First-principles data

At the DFT-r2SCAN level, a nearest-neighbor Sc_Ga–P_N pair in wurtzite gallium nitride (P6₃mc) (M_tot = 1 μ_B at q = +1, M_tot = 0 μ_B at q = 0) (remark: the pair isn't bound at some charges; one charge would lose its carrier to a band) shows a mass-weighted structural difference ΔQ = (Σ mi ΔR_i²)^½ between charge states +1 and 0 of 0.87 amu^½ Å and a maximum atomic displacement between charge states +1 and 0 of 0.06 Å.
According to DFT-HSE06, the point defect Al_Si in 3C-silicon carbide (F4̄3m) (M_tot = 1 μ_B at q = 0, M_tot = 0 μ_B at q = -1) has a mass-weighted structural difference ΔQ = (Σ mi ΔR_i²)^½ between charge states 0 and -1 of 0.61 amu^½ Å and a maximum atomic displacement between charge states 0 and -1 of 0.06 Å.